DFT results

formula, symmetry, method, remark, enthalpy of formation [eV/atom], lab value
Au2GaMg3Y3, #189, r2SCAN-L, doubtful: it includes the strain energy of another functional's geometry, -0.61, -
GaSbTe3, #11, LDA, doubtful: it includes the strain energy of another functional's geometry, -0.12, -
HgLi2S3SnTe, #8, HSE06, -, -0.75, -
Pt5Ru, #123, r2SCAN, -, -0.01, -
Ag4CdCu6Zn, #38, MACE-MPA-0 (machine-learned potential), -, 0.07, -
Ag3CdHg2P3S12, #5, PET-MAD-S 1.6 (machine-learned potential), -, -0.35, -
Ag4GeHg2Se4SiTe4, #5, HSE06, -, -0.27, -
AgGa2Al3, C2/m, LDA, doubtful: it includes the strain energy of another functional's geometry, 0.00, -
CoPt5W2, #38, MACE-MPA-0 (machine-learned potential), -, -0.21, -
CrB-type yttrium monosilicide, -, LDA, doubtful: it includes the strain energy of another functional's geometry, -0.92, formation enthalpy -135 kJ/mol (298 K)
Cd4ZnSe2Te3, R3m, PBEsol, -, -0.44, -
AgCuSn8, #21, WC, doubtful: it includes the strain energy of another functional's geometry, -0.01, -